First-principles data

crystal	symmetry	case	method	result
FeCaOS	P21	-2.4% biaxial strain in the (100) plane	r2SCAN	highest zone-centre vibration of the computed cell 593.5 cm⁻¹; largest spin moment on one atom 3.129 μB; energy relative to the unstrained cell 8.642 meV/atom; mean in-plane stress, positive in tension -3.308 GPa
CuAcF6	C2/m	at 10 GPa	SevenNet-0 (machine-learned potential)	highest zone-centre vibration of the computed cell 576.3 cm⁻¹